According to DFT-PBEsol, Sn2S3Se [Imm2] (+2.4% uniaxial strain along [100]) has a calculated energy band gap of 0.7 eV.
At the GW (G0W0@PBE) level, Mg3ZnO4 [Pmmm] (-2% uniaxial strain along [100]) shows a calculated energy band gap of 5.4 eV.
At the HSE06@PBE level, orthorhombic calcium bromide shows a calculated energy band gap of 6.0 eV.
At the DFT (LDA) level, monoclinic ZrWSi4 (zirconium tungsten silicide) [#12] shows a calculated energy band gap of 0.0 eV.